Computed values

When ordered NaIn0.5Al0.5Sn2 [P21] (temperature: 900, bands: hse06, carriers: electrons, doping: 19) is calculated with AMSET without the carriers' screening of phonons (r2SCAN's bands fitted to HSE06's, with spin-orbit coupling), the share of polar phonons in the pure crystal's scattering of electrons at 900 K is 88 %, the rate at which polar phonons scatter electrons in the pure crystal at 900 K is 33.7 per ps and the Seebeck coefficient with 10¹⁹ electrons per cm³ at 900 K by AMSET is -319 μV/K.
When In4SeS3 [P63/mmc] is calculated with DFT-HSE06, the calculated band gap is 1.57 eV.
We ran DFT-r2SCAN on CaSc4B4ON2 [P-3m1] and found that its volume is 11.1 Å³/atom.
When CsFeF6 [Cmmm] is calculated with r2SCAN+U, the calculated band gap is 2.52 eV.